Calculated properties

Within HSE06 hybrid DFT, tetragonal Ir₂CoGa (P4/mmm) (remark: not the ground state; doubtful) is found to have a polycrystalline shear modulus in the Voigt-Reuss-Hill approximation of 79.98 GPa, a Young's modulus E in the Hill approximation of 217.0 GPa, a C11 of 336.0 GPa, a C12 of 230.1 GPa, a C13 of 191.4 GPa and a C33 of 369.9 GPa. triclinic AlPS₃Se (P1) was studied in vdW-DF3-opt2, where its atomic volume equals 22.9 Å³/atom.